Crystal & Symmetry & Case & Method & Calculated band gap E_g [eV] & experiment \\
\hline
Ni3Cu5In4 & P-3m1, no. 164 & - & vdW-DF3-opt2 & 0.00 & - \\
FeSbSe & P21/c, no. 14 & (010) face, 6.0-Å-thick slab & HISS & 0.70 & - \\
Zr4RuRh & P4/mmm, no. 123 & (101) face, 15.6-Å-thick slab & HSE & 0.00 & - \\
Ba2Y2O5 & C2/m, no. 12 & (010) face, 4.3-Å-thick slab & LDA & 3.00 & - \\
Ca6Zn5Ga & Cmmm, no. 65 & (010) face, 15.3-Å-thick slab & HSE & 0.00 & - \\
TaSn3SSe7 & Pm, no. 6 & 2D sheet, 2-layer & HSE06+D3(BJ) & 0.00 & - \\
CdAs2 & Pna21 & (110) surface, 9.9 Å film & GGA-PBEsol & 0.92 & bulk CdAs2 (I4122): band gap 1.0 eV (approximate value, crystalline) \\
La3PtCu & C2/m & (010) surface, 6.1 Å film & r²SCAN & 0.00 & - \\
Fe7Ni2 & - & (0001)-oriented film, t_film ≈ 7 Å, surface ∥ parent {111}_cubic, outermost Fe → Mn & HSE & 0.00 & - \\
Hf4ZrS4Se6 & Cm, no. 8 & 2D sheet, 1-layer & HISS & 1.80 & - \\
FeCoNi3 & I4mm & (100) surface, 6.1 Å film & HSE & 0.00 & - \\
Mo2N3 & Cm & (010) surface, 17.1 Å film & r2SCAN+SOC & 0.00 & - \\
Cs3TcO4 & I-42m, no. 121 & - & rSCAN & 0.97 & - \\
SrO2 & Immm, no. 71 & (100) face, 10.5-Å-thick slab & HISS & 4.05 & - \\
Y5ScAsS5 & P1, no. 1 & - & GGA-PBEsol & 0.00 & - \\
YScGe2 & Pmc21, no. 26 & - & r²SCAN & 0.00 & - \\